Calculated properties

At the DFT-r2SCAN level, AlB4N3Sb2 in Cm (remark: doubtful: it includes the strain energy of another functional's geometry) shows a formation energy of 0.02 eV/atom.

At the DFT-PBEsol level, orthorhombic RuV3O8 in No. 47 shows a density of 5.434 g/cm³, a mean distance to the nearest neighbour of 1.892 Å, a lattice constant a of 2.753 Å, a lattice constant b of 6.480 Å, a lattice constant c of 6.541 Å and a mean distance from the Ru site to its 6 nearest neighbours of 1.969 Å.

According to MACE-MPA-0 (machine-learned potential), ScSbO3 in R-3 (remark: doubtful: it relaxed to a cell whose proportions differ from the given one's by over 8%) has an elastic constant C44 of 21.61 GPa, a Poisson's ratio (Hill average) of 0.291, a longitudinal speed of sound in a polycrystal of 4.420 km/s, a transverse speed of sound in a polycrystal of 2.398 km/s and an elastic Debye temperature of 321.1 K.

According to PET-OMat-S (machine-learned potential), TiWNi2 in P4/mmm has a formation energy of -0.13 eV/atom.

According to BLYP, L12 NbRu3 has a theoretical band gap of 0.00 eV. Measurements on NbRu3 (phase not stated) find a band gap of 0 eV (a metal, no gap).

According to HSE06@PBE, rhombohedral Al2InGaO6 in No. 146 (+2% (0001) biaxial strain) has a theoretical band gap of 4.18 eV.

At the PET-MAD-S 1.6 (machine-learned potential) level, Hf4WN5 in I4/mmm shows an elastic constant C11 of 370.8 GPa, an elastic constant C12 of 253.1 GPa, an elastic constant C13 of 104.7 GPa, an elastic constant C33 of 474.8 GPa and an elastic constant C44 of -507.8 GPa.

According to DFT (LDA), hexagonal RbLi4La in No. 191 (remark: without LO-TO splitting) has a highest zone-center phonon of 313 cm-1.

According to DFT-PBEsol, rhombohedral MgFeO3 in No. 148 (remark: doubtful: the average over energy may be far from the value at the Fermi level itself, and can even change the other way) has a density of states within about 0.2 eV of the Fermi level of 0.570 states/eV per atom.

According to DFT-r2SCAN, SrAl2HfO6 in P4/mmm has an electron effective mass of 0.59 m_e.

At the DFT-PBE level, orthorhombic Ga2AlP3 in No. 44 ([001]–[100] shear strain: +2.25%) shows a lowest optical phonon at the zone centre (negative if imaginary) of 101.1 cm⁻¹ and a mean electronic relative permittivity of 9.716.

According to HSEsol, tetragonal NaLiH2 in No. 123 (-2% (001) biaxial strain) has a theoretical smallest direct gap of 4.952 eV.